Calculated properties

Zn2PBr, freestanding sheet, uniaxial Δa/a0 = -1.5%, with a the shortest lattice vector
functional: PBEsol+D3
remark: doubtful
ionization energy: 4.26 eV

HfZr2N3 [P-3m1], +1.5% uniaxial strain along [0001]
functional: CHGNet 0.3.0 (machine-learned potential)
volume: 12.1 Å³ per atom

Sn3VS8 [No. 10], uniaxial [010] strain of -2.4%, laterally clamped
functional: r2SCAN meta-GGA
magnetic moment: 0.08 μB per atom

Nb3Ti3C4 [No. 164], P = 10 GPa
functional: DFT (PBEsol)
density of states within about 0.2 eV of the Fermi level: 0.399 states/eV per atom

GeZrO4 [No. 65]
functional: DFT-LDA
formation energy: -2.84 eV per atom

ordered Zr0.5Ti0.5N [No. 65], +1% (010) biaxial strain
functional: DFT (PBEsol)
volume: 10.7 Å³ per atom

Mn2SrSb2O8 [No. 148]
functional: r2SCAN meta-GGA
magnetic moment: 0.00 μB per atom

hexavanadium tridecaoxide [No. 12], -0.5% (001) biaxial strain
functional: DFT (PBE)
calculated band gap: 0.00 eV
lab value: unstrained V6O13 (phase not stated): band gap = 0.12 eV (100 K, insulating phase, approximate, angle-integrated photoemission gap, soft X-ray photoemission)